First-principles data

Q: What does LDA give for CeYCo4Si4 (space group C2/m) (+1% biaxial strain in the (001) plane) (remark: doubtful)?
A: The DOS near EF (about ±0.2 eV) is 0.866 states/eV per atom.